DFT results

CBrN in P4/nmm (at 1.5 GPa) was studied in vdW-DF3-opt1, where its computed direct gap E<sub>g</sub>,dir equals 5.025 eV.
Within HSE06, monoclinic La<sub>2</sub>YIn<sub>3</sub>S<sub>6</sub> in C2/m (+2.25% (010) biaxial strain) is found to have a computed direct gap E<sub>g</sub>,dir of 2.359 eV, a m<sub>h</sub>* (harmonic average over directions) of 0.353 m_e, a strain energy of 6.776 meV per atom and a mean in-plane stress (negative in compression) of 1.768 GPa.
tetragonal BaLuTe<sub>2</sub>Br in P4/mmm was studied in DD-PBE0, where its computed direct gap E<sub>g</sub>,dir equals 1.975 eV.
Within HSE06, monoclinic Rb<sub>2</sub>SnCl<sub>4</sub> in C2/m (remark: doubtful: it relaxed to a cell whose proportions differ from the given one's by over 8%) is found to have a computed direct gap E<sub>g</sub>,dir of 3.771 eV.
triclinic C<sub>22</sub>H<sub>12</sub>S<sub>4</sub> in P-1 (under 2 GPa pressure) was studied in rVV10 (remark: doubtful: the cell isn't fully relaxed), where its computed direct gap E<sub>g</sub>,dir equals 1.435 eV.
orthorhombic ordered Sn<sub>0.5</sub>Ge<sub>0.5</sub>Se in Pmn2<sub>1</sub> (+1% strain applied along the [100] axis) was studied in HSE06, where its computed direct gap E<sub>g</sub>,dir equals 1.317 eV.
Within HSE06+D3, monoclinic CCl<sub>3</sub>F<sub>3</sub>Si in C2/m is found to have a computed direct gap E<sub>g</sub>,dir of 7.924 eV.
Within evGW0@r²SCAN, monoclinic AgCNS (shear strain of +2.25% between the [100] and [010] directions) is found to have a computed direct gap E<sub>g</sub>,dir of 4.192 eV.
monoclinic AgBi<sub>2</sub>S<sub>3</sub>F in P2<sub>1</sub>/m was studied in HSE06, where its computed direct gap E<sub>g</sub>,dir equals 1.767 eV and its median of the optical transition energies equals 4.056 eV.
orthorhombic C<sub>4</sub>H<sub>6</sub>N<sub>2</sub>S<sub>2</sub>Ge in Pmmn was studied in r²SCAN+D3(BJ), where its computed direct gap E<sub>g</sub>,dir equals 3.684 eV.
monoclinic Hf<sub>2</sub>PtSe<sub>4</sub>Te<sub>2</sub> in Cm was studied in HSE06+D3(BJ), where its computed direct gap E<sub>g</sub>,dir equals 1.030 eV.
Within r²SCAN, triclinic NaC<sub>9</sub>H<sub>7</sub>O<sub>7</sub> in P-1 (-0.5% strain applied along the [001] axis) is found to have a computed direct gap E<sub>g</sub>,dir of 3.608 eV.